DFT results

formula  system  functional  remark  result
Ga vacancy near the interface of amorphous Al2O3 on β-Ga2O3(-201)  β-Ga2O3, 2.3 Å from interface 1  HISS  one site in one model; includes a wider rearrangement of the stack; the same calculation in HSE06 missed its lab check  (+2/+1) charge transition level above the VBM of β-Ga2O3 1.89 eV; (+2/-1) charge transition level above the VBM of β-Ga2O3 1.98 eV; (+1/-1) charge transition level above the VBM of β-Ga2O3 2.03 eV
C on O's site with added H near the interface of amorphous SiO2 on β-Ga2O3(-201)  β-Ga2O3, 3.2 Å from interface 1  hybrid DFT (HSE06)  one site in one model; a metastable level; the passivant doesn't stay bonded at the defect; its depth differs with its charge; this method missed its lab check  (0/-1) charge transition level above the VBM of β-Ga2O3 1.99 eV